{"formula": "CoMnS3", "sg": "P21/m, #11", "xc": "DFT-PBEsol", "total magnetic moment per atom [Bohr magnetons per atom]": 0.46}
{"formula": "Gd2Si2O7", "sg": "C2/m, #12", "xc": "DFT-PBEsol", "total magnetic moment per atom [Bohr magnetons per atom]": 1.27}
{"formula": "NbMnSe5", "sg": "P21/m", "xc": "rVV10", "remark": "not the ground state", "total magnetic moment per atom [Bohr magnetons per atom]": 0.51}
{"formula": "NdPt2SiGe", "sg": "I4mm, #107", "case": "+2.4% shear strain between [001] and [100]", "xc": "MS0", "total magnetic moment per atom [Bohr magnetons per atom]": 0.65}
{"formula": "Mn4ZnGaN2", "sg": "P-6m2, #187", "xc": "DFT-HSE06", "total magnetic moment per atom [Bohr magnetons per atom]": 2.08}
{"formula": "MnCo4Te6", "sg": "R-3, #148", "xc": "DFT-PBEsol", "remark": "not the ground state", "total magnetic moment per atom [Bohr magnetons per atom]": 0.30}
{"formula": "RbKMoCl4Br2", "sg": "C2, #5", "case": "+2.4% uniaxial strain along [001], other dimensions held", "xc": "HISS", "total magnetic moment per atom [Bohr magnetons per atom]": 0.22}
{"formula": "CrPt3", "sg": "I4/mmm, #139", "case": "spins ferromagnetic", "xc": "DFT-PBEsol", "total magnetic moment per atom [Bohr magnetons per atom]": 0.57, "observed": "CrPt3 (Cu3Au type, Pm-3m): saturation moment per atom 0.545 μB (0 K, ordered state)"}